DFT results

1. Ca₅Sn₂As₆ (space group Pbam, #55): r2SCAN+rVV10 with HSE06 band edges p type limit above valence band -0.50 eV, n type limit below conduction band -0.36 eV
2. MgMoO₄·H₂O (space group P-1, #2), Mo-on-Mg antisite defect (MoMg): r2SCAN with HSE06 band edges emission width at 300 K (electron capture at charge +2) 0.66 eV